Computed values

Ga4AlPSb4 [R3m], Cd substituting for Ga (site 3 of 4), 1 in 12 / DFT-r2SCAN / substitution energy 0.81 eV
Ag<sub>6</sub>Zn<sub>6</sub>Sn [C2/m], Ga dopant on a Zn site (site 1 of 2), on 1 of 12 sublattice sites / vdW-DF3-opt1 (remark: doubtful: it includes the strain energy of another functional's geometry) / substitution energy 0.21 eV
ScZrTi<sub>2</sub>P<sub>2</sub> [I4mm], As dopant on a P site (next to 4 Sc, 4 Ti and 1 Zr), on 1 of 10 sublattice sites / mBEEF (remark: doubtful: it includes the strain energy of another functional's geometry) / substitution energy 0.42 eV
Sc<sub>6</sub>AlSn [P4/mmm], Pb dopant on a Sn site, on 1 of 4 sublattice sites / DFT (LDA) (remark: doubtful: it includes the strain energy of another functional's geometry) / substitution energy 0.43 eV
NbSe2 [P-6m2], Ti substituting for Nb (site 3 of 3), 1 in 12 / SevenNet-l3i5 (machine-learned potential) (remark: doubtful: it includes the strain energy of another functional's geometry) / substitution energy -0.52 eV
Y2ScIn3Se6 [C2/m], Ca substituting for Y, 1 in 6 / DFT-HSE06 (remark: doubtful) / substitution energy 1.26 eV
La<sub>4</sub>Cu<sub>2</sub>O [I4/mmm], F dopant on an O site, on 1 of 5 sublattice sites / vdW-DF-C09 (remark: doubtful: it includes the strain energy of another functional's geometry) / substitution energy 0.77 eV
V5Mo3 [P4/mmm], Nb substituting for Mo (site 2 of 2), 1 in 12 / r2SCAN+D3(BJ) / substitution energy 0.52 eV
Ti<sub>4</sub>AuZnC<sub>2</sub> [P-6m2], Sn dopant on a Zn site, on 1 of 4 sublattice sites / DFT-r2SCAN / substitution energy -1.30 eV
SrCa<sub>2</sub>Zn<sub>2</sub> [C2/m], Na dopant on a Sr site, on 1 of 5 sublattice sites / DFT-r2SCAN / substitution energy 0.34 eV
BaPb<sub>2</sub>C<sub>2</sub>O<sub>6</sub>F<sub>2</sub> [R-3m], Cu dopant on a Pb site, on 1 of 8 sublattice sites / rVV10 / substitution energy 2.96 eV
RuRhCoAl3 [P4mm], Ge substituting for Al (next to 4 Rh and 4 Ru), 1 in 12 / PET-MAD-S 1.6 (machine-learned potential) / substitution energy 1.12 eV
FePd<sub>2</sub>Ni<sub>7</sub> [P2/m], In dopant on a Pd site, on 1 of 6 sublattice sites / DFT-r2SCAN / substitution energy -0.42 eV
Ag<sub>2</sub>HgI<sub>4</sub> (silver mercury iodide) [I-42m], Cd dopant on a Hg site, on 1 of 8 sublattice sites / SevenNet-0 (machine-learned potential) / substitution energy -0.91 eV
Ti<sub>2</sub>Mo<sub>3</sub>Si<sub>3</sub> [C2/c], Hf dopant on a Ti site, on 1 of 8 sublattice sites / DFT-r2SCAN / substitution energy 0.30 eV
geikielite (MgTiO3) [R-3], Rh substituting for Ti, 1 in 8 / DFT-PBEsol / substitution energy 8.01 eV
hexagonal-diamond germanium [P6<sub>3</sub>/mmc], substitutional Au impurity, on 1 of 48 sublattice sites / DFT-PBEsol / substitution energy 1.00 eV
K<sub>3</sub>NbO<sub>8</sub> [I-42m], Ba dopant on a K site (8-fold site), on 1 of 12 sublattice sites / DFT-PBEsol (remark: doubtful) / substitution energy -0.49 eV
KAuC<sub>2</sub> [P4/mmm], Cd dopant on an Au site, on 1 of 8 sublattice sites / PET-OMat-S (machine-learned potential) / substitution energy 0.87 eV
BeSe (beryllium selenide) [P4/nmm], I dopant on a Se site, on 1 of 16 sublattice sites / PET-OMat-S+D3(BJ) (machine-learned potential) / substitution energy 1.27 eV
Hf3TiAl8 [R3m], Zr substituting for Ti, 1 in 4 / DFT-r2SCAN / substitution energy -0.65 eV
Al3B3P4As2 [Cm], Ga substituting for B (next to 1 As and 3 P), 1 in 6 / DFT-PBEsol / substitution energy -1.18 eV
ScAsS<sub>3</sub> [Pnma], Bi dopant on an As site, on 1 of 8 sublattice sites / r2SCAN+rVV10 (remark: doubtful: it includes the strain energy of another functional's geometry) / substitution energy -0.92 eV
CdGa2O4 [Ama2], F substituting for O (site 1 of 3), 1 in 24 / DFT-r2SCAN / substitution energy -0.20 eV